- Ni2CuAuSn4 in P-3m1, #164: PBEsol net magnetic moment 0.00 μB per atom